When IrTi₆C₄ [Cmcm] is calculated with r2SCAN, the small-sphere absorption in water over the 400–700 nm range is 13 μm²/μm³ and the small-sphere absorption in water over the 700–1350 nm range is 4.7 μm²/μm³.
When Ti₃LiN₄ [Cmmm] is calculated with r2SCAN, the small-sphere absorption in water over the 400–700 nm range is 12 μm²/μm³ and the small-sphere absorption in water over the 700–1350 nm range is 15 μm²/μm³.